With r2SCAN meta-GGA, we obtain for tetragonal PdAg4Au4 in I4/mmm, tetragonal a calculated E_g (with SOC) of 0.00 eV.
With r2SCAN meta-GGA, we obtain for MgAg2Cd in Fm-3m a silver 4d density of states at the Fermi energy per eV per silver atom of 0.026 and a cadmium 4d density of states at the Fermi energy per eV per cadmium atom of 0.005.
Calculations on triclinic C12H28O4P2Se4 in P-1, triclinic with r2SCAN+rVV10 yield an electron effective mass in a direction tilted 2 degrees from the a axis of 28 m0.
Calculations on hexagonal Sr3RhIn3Ge2 in P-62m, hexagonal with r2SCAN meta-GGA yield an E_f of -0.6 eV atom⁻¹.
With r2SCAN meta-GGA, we obtain for Mg3Ag4 in I4/mmm an intensity reflection coefficient at 450 nm of 68 %, an intensity reflection coefficient at 550 nm of 64 %, an intensity reflection coefficient at 633 nm of 87 % and an intensity reflection coefficient at 650 nm of 88 %.
With r2SCAN meta-GGA, we obtain for tetragonal BaCuAgSn2 in I-4m2, tetragonal a mean Ba Bader volume of 27.6 Å³, a mean Cu Bader volume of 19.2 Å³, a mean Ag Bader volume of 23.4 Å³ and a mean Sn Bader volume of 28.9 Å³.
With r2SCAN meta-GGA, we obtain for tetragonal CeZnGeO in P4/nmm, tetragonal an unscreened Drude plasma frequency ħω_p of 1.17 eV, an unscreened plasma energy (minimum over polarisation directions) of 0.39 eV, a first (lowest) plasmon energy of 14.34 eV, a LSPR quality factor −ε′/ε″ (λ = 633 nm) of 0.31, a solar absorptance of an opaque sample of 50 % and a luminous transmittance of a 10 nm thick film of 47 %.
With r2SCAN meta-GGA, we obtain for orthorhombic MgPtSn in Pnma, orthorhombic a distance between the nearest platinum and tin atoms of 2.66 Å and a distance between the nearest magnesium and platinum atoms of 2.86 Å.